First-principles data

Calculations on MgMo2O4 in Fd-3m, No. 227 (start: r²SCAN) with DFT (r2SCAN) yield a band gap of the r2SCAN run from which G0W0 starts of 1.52 eV.